crystal; system; functional; remark; result
reaction Ru(Me-amd)2* → Ru(Me-amd)* + Me-amd* on Ru(10-11); Me-amd: N,N'-dimethylacetamidinate; harmonic transition-state theory on optB88-vdW//rev-vdW-DF2; "the same calculation in rev-vdW-DF2 missed its lab check on barriers; a much lower path may exist; DFT didn't follow the whole path"; "log10 k_f(200 °C) in s⁻¹ -1.7; log10 k_f(300 °C) in s⁻¹ 1.2; log10 k_f(400 °C) in s⁻¹ 3.3; 300 °C reverse rate constant per site at unit coverages, log10(k/s⁻¹) 0.1"
C-decorated asymmetric Σ75 (3 -4 0)/(2 -11 10) GB (52.2°) in fcc Rh; lowest arrangement found, 3.69 solute atoms per nm²; PBEsol + Landauer transport; the same calculation in r2SCAN missed its lab check on pure metals' clean boundaries; "increase in resistance-area product over the clean boundary 0.059 fΩ m²; Sharvin-corrected specific resistance 0.483 fΩ m²; mean probability of electron backscattering into the (3 -4 0) grain for incidence from that grain 53.0 %; mean probability of electron backscattering into the (2 -11 10) grain for incidence from that grain 52.5 %; Landauer–Büttiker conductance per unit area 1.093 ×10¹⁵ S/m²"
Si on Al's site in a stack of amorphous Al2O3 between TiN(001) electrodes with 5.2 more O per nm²; 2.2 Å from the electrode's outer plane at interface 1, at a site bonded to 1 N + 5 O, 8.6×10¹³ per cm²; PBEsol; "one site in one model; only its sign was checked against measurements"; ΔΦ_B,n (> 0 when the effective work function increases) -0.14 eV
α-cristobalite SiO2(101) surface with a single-silanol density of 4.9 nm⁻²; "reaction O-Hf(NEtMe)3* → O-Hf(NEtMe)(NMeCHMe)* + HNEtMe (hydrogen transfer between ligands; following O-H* + Hf(NEtMe)4 → O-Hf(NEtMe)3* + HNEtMe; the grafted Hf is bonded to one O and one OH of the surface), 1.63 nm² cell"; rev-vdW-DF2//r2SCAN+rVV10; not checked against measurements; ΔE_r at the best site identified, products at infinite separation 2.24 eV
glassy Ga2O3; "Ga atom (bonded to 4 O and 1 H; to 5 O without the defect; 1.77 Å from the defect) at an O vacancy holding one H (charge +1; as H on metal; the missing O was bonded to 3 Ga; nearest metals Ga at 1.8 Å, Ga at 1.9 Å, Ga at 2.4 Å, Ga at 3.3 Å and Ga at 3.6 Å)"; r2SCAN; "not checked against measurements; a learned potential made the glass; without the cell's charged background, about 0.2 eV higher per unit of positive charge; with the core hole its sign may differ"; "initial-state Ga 1s core-level binding energy shift relative to the Ga average in the defect-free film 0.52 eV; Ga 1s BE shift (initial state only, same atom, defective minus pristine) 0.61 eV"
a-Si3N4 with an areal density of 4.3 per nm² for NH2 and 4.3 per nm² for NH; (dimethylamino)dimethyl(3,3,3-trifluoropropyl)silane adsorbed, 1.16 nm² cell; transition-state theory on rev-vdW-DF2//r2SCAN+rVV10; "not checked against measurements; one patch of a glass that a learned potential made; the slab has a lower form"; "Arrhenius desorption activation energy of the intact molecule at 250 °C 0.65 eV; common logarithm of k_des in s⁻¹ for the molecularly adsorbed species leaving intact at 150 °C 11.0; common logarithm of k_des in s⁻¹ for the molecularly adsorbed species leaving intact at 250 °C 12.5"
otherwise H-covered GaN(0001), strained by −3.0% in its plane; reaction CH3* + H* → CH4(g) (recombinative desorption) at two neighbouring top atoms (Ga-CH3 and Ga-H), H on three top atoms in four, 0.99 nm² cell; HSE06-D3(BJ)//r2SCAN+rVV10; not checked against measurements; "reaction energy to the separated products 2.27 eV; reaction energy to the adsorbed products, before desorption 2.20 eV; energy needed to release the adsorbed product into the gas phase 0.07 eV"
gaseous GaCl2(OiPr)⁺; doublet, cation of: dichloro(isopropoxo)gallium; ωB97X-D3(BJ); the ion is at best metastable; "distance from the gallium centre to a ligand chlorine atom 2.063 Å; interatomic distance d(Ga-O) 1.928 Å; Cl–Ga–Cl angle 141 deg; smallest Cl–Ga–O bond angle 109 deg; largest ∠Cl–Ga–O 110 deg"